| compound | space group | case | theory | remark | result | experiment |
|---|---|---|---|---|---|---|
| hexagonal SrO | No. 194 | - | rigid-ion Morse (force field) | - | lowest zone-center optical phonon frequency (negative if imaginary) 96.81 cm^-1 | - |
| orthorhombic Ta2TiGe6 | No. 21 | - | HSE06 | - | density of states within about 0.4 eV of the Fermi energy 0.243 states/eV per atom | - |
| cubic AgAuMg2 | No. 225 | - | r2SCAN | - | calculated band gap 0.00 eV | - |
| SrMgZrPt2 | I-4m2 | on the lattice of SrMgTiPt2 | LDA | - | density of states within about 0.2 eV of the Fermi energy 0.832 states/eV per atom | - |
| monoclinic MoW4Nb | No. 12 | P = 2 GPa | HSE06 | without LO-TO splitting | highest-frequency Γ mode without LO–TO splitting 283 cm^-1 | - |
| trigonal VMnInBr6 | No. 149 | - | rMGGAC | - | net magnetic moment μ 0.78 μB/atom | - |
| AgGaSi5 | P4/mmm | - | MACE-MPA-0 (machine-learned potential) | - | formation energy 0.45 eV atom⁻¹ | - |
| NaAgCaPbCl6 | R3 | - | DD-r2SCANH | - | calculated band gap 6.49 eV | - |
| MgZnO2 | Pmmn | - | LDA | doubtful: it includes the strain energy of another functional's geometry | formation energy -2.33 eV atom⁻¹ | - |
| CaYPt2 | Amm2 | - | PBEsol | - | density of states within about 0.2 eV of the Fermi energy 0.443 states/eV per atom; average Fermi velocity 5.161 10⁵ m/s; modulus of rigidity (Hill average) 33.00 GPa; isotropic Young's modulus in the Voigt–Reuss–Hill (VRH) scheme 88.17 GPa; ħω_p (directional average) 4.212 eV; directionally averaged resistivity–mean free path product 17.01 10⁻¹⁶ Ω m² | - |
| HgGaAlTe2Se2 | C2 | - | r2SCAN | - | cell volume per atom 29.6 Å3/atom | - |
| Ir5Pt3 | P4/mmm | - | MACE-MPA-0 (machine-learned potential) | - | cell volume per atom 14.8 Å3/atom | - |
| monoclinic In3NPAs | No. 8 | - | r2SCAN+rVV10 | - | calculated band gap 0.00 eV | - |
| 2H-MoTe2 | No. 194 | - | r2SCAN+rVV10 | - | lattice parameter a 3.542 Å; c 14.18 Å; D_calc 7.569 g/cm^3; average nearest-neighbor distance 2.721 Å; shortest bond length from Mo to its first coordination sphere 2.721 Å; longest Mo bond length in the first coordination shell 2.721 Å | a = 3.517 Å (2H), density = 7.7 g/cm³ |
| monoclinic Al2In2PSb2As | No. 5 | at the lattice parameters of Ga2Al2PSb2As | HSE06 | - | average nearest-neighbor distance 2.438 Å; average distance from the In site to its 4 nearest neighbors 2.611 Å | - |
| tetragonal Pt5NiCr2 | No. 139 | - | rev-vdW-DF2 | doubtful: it includes the strain energy of another functional's geometry | formation energy -0.20 eV atom⁻¹ | - |
| monoclinic AgLa2P2O | No. 12 | - | PBEsol | - | formation energy -1.73 eV atom⁻¹ | - |
| orthorhombic Sn3GeO8 | No. 71 | - | PBEsol | - | cell volume per atom 11.5 Å3/atom | - |
| YRuSi | P4/nmm | on the lattice of YFeSi | PBEsol | - | calculated band gap 0.00 eV | - |
| tetragonal Ca2SeH2 | No. 139 | - | LDA | - | incompressibility 57 GPa | - |
| AgYS2 | I41/amd | - | r2SCAN+D3(BJ) | - | formation energy -1.63 eV atom⁻¹ | - |
| tetragonal CuRbCs4O2Te | No. 123 | [110]–[001] shear strain: +2.25% | r2SCAN | - | lowest zone-center optical phonon frequency (negative if imaginary) 28.90 cm^-1 | - |
| tetragonal NbRb2SeCl5 | No. 107 | P = 2 GPa | r2SCAN+D3(BJ) | - | lowest zone-center optical phonon frequency (negative if imaginary) 38.95 cm^-1; ε_∞ (isotropic average) 3.890; n_∞ (orientational average) 1.972 | - |
| Hf3N2O3 | Cmcm | on the lattice of Ti3N2O3 | RS-DDH+SOC | - | calculated band gap 4.84 eV | - |
| tetragonal Mn2Ge | No. 139 | - | PBEsol | - | lattice parameter a 3.516 Å; c 12.30 Å; D_calc 7.971 g/cm^3; average nearest-neighbor distance 2.434 Å; avg. distance from Mn to its 9 NNs 2.531 Å | - |
| cubic Al7Nb | No. 225 | - | r2SCAN | - | mean free path of electrons at 300 K 4.325 nm | - |
| trigonal Al2GaPAs2 | No. 156 | +2.4% (0001) biaxial strain | r2SCAN | - | lattice parameter a 4.059 Å; c 9.596 Å; D_calc 3.693 g/cm^3; average nearest-neighbor distance 2.429 Å; shortest bond length from P to its first coordination sphere 2.376 Å; longest P bond length in the first coordination shell 2.447 Å | - |
| orthorhombic Al4Sn3InLa2 | No. 38 | - | PBEsol | doubtful | density of states within about 0.2 eV of the Fermi energy 0.548 states/eV per atom | - |
| trigonal Ga3InPAs3 | No. 156 | - | r2SCAN+SOC | - | calculated band gap 0.35 eV | - |
| monoclinic Cu2Ni3Co | No. 10 | - | HSE06 | - | net magnetic moment μ 0.81 μB/atom | - |
| trigonal AlGa5N2P4 | No. 156 | - | HSE06 | - | calculated band gap 0.00 eV | - |
| MgZr2N | R-3m | - | r2SCAN | - | formation energy -0.98 eV atom⁻¹ | - |